TaPt2 (space group I4/mmm), (001) surface, film thickness 12.6 Å; OFR2; work function 5.3 eV
Ca2Cu3Ge (space group P63/mmc), (10-10) surface, 9.2 Å film; r²SCAN; work function 2.6 eV
IrPdSi2 (space group P21/m), (010) surface, 8.8 Å film; DFT-LDA; work function 5.0 eV
MoPt3 (space group I4/mmm), (100) surface, film thickness 5.8 Å; r²SCAN; work function 5.2 eV
Cr2Rh3Pt4 (space group C2/m), (001) surface, 15.3 Å film; r²SCAN (remark: not the ground state; doubtful); work function 4.6 eV
RhPt3 (space group R-3m), (11-20) surface, 6.9 Å film; GGA-PBEsol; work function 5.1 eV
CsVSe2 (space group C2/c), (001) surface, 10.6 Å film; vdW-DF-cx; work function 3.4 eV
LaScPd2Ga2 (space group P-3m1), (10-10) surface, film thickness 11.5 Å; r²SCAN; work function 4.3 eV
Mg3PtAu2 (space group P4/mmm), (101) surface, film thickness 12.1 Å; r²SCAN; work function 3.8 eV
ZrCo2Ni4 (space group I4/mmm), (101) surface, 3.7 Å film; GGA-PBEsol; work function 5.1 eV
AuAg4In (space group P3m1), (11-20) surface, film thickness 7.4 Å; r²SCAN; work function 4.2 eV
Pd5Zn2Al (space group I4/mmm), (100) surface, 10.0 Å film; BEEF-vdW; work function 4.7 eV
ZrMnGe, (001)-oriented film, thickness t ≈ 14 Å (ordered-cell indices); r²SCAN (remark: doubtful); work function 3.2 eV
Ca3Bi2Sb (space group P63/mcm), (10-10) surface, 7.2 Å film; SCAN+rVV10 (remark: doubtful); work function 3.6 eV
HfZrTi2Se8, point defect S_Se (next to 2 Ti and 1 Zr) in a sheet, sublattice concentration 1/32; GGA-PBEsol; work function 5.3 eV
Ti4N3 (space group I4/mmm), (100) surface, film thickness 8.4 Å; HSE; work function 2.7 eV